Calculations on the etch step (*O)2SiF2 + HF(g) + H2O(g) → (*O)SiF3 + *OH + H2O(g) (HF breaking the Si-O back bond, with H2O as the proton's relay; once the site has reacted with 1 HF) on amorphous SiO2 with 4.1 OH per nm² (at a site where one Si atom starts bonded to F at 1.57, F at 1.57, O at 1.61, O at 1.61 Å, 1.45 nm² cell) with RPBE//r2SCAN+rVV10 (remark: not checked against measurements; one patch of a glass that a learned potential made; one site of one small amorphous model; the surface is metastable, as it has a lower form) yield a combined adsorption energy of the two reactant molecules before reaction (negative = exothermic) of -0.72 eV, a ΔEr from isolated reactants to desorbed products of -0.68 eV, a reaction energy to the adsorbed products, referenced to the separated reactants, excluding desorption of -0.90 eV and a reaction energy of the product desorption step of 0.22 eV.